Compound, Symmetry, Theory, Electron effective mass for density of states calculations [m0], 300 K effective density of conduction-band states NC [cm^-3], Energy offset of the next same-spin conduction band [eV], Effective mass of a hole (m*h) [m0], Hole DOS mass mdh [m0], Effective density of states in the valence band at room temperature [cm^-3]
Mn3FeCr2P6O24, P1, r2SCAN+U, 3.0, 1.3e+20, 0.14, 7.9, 6.6, 4.3e+20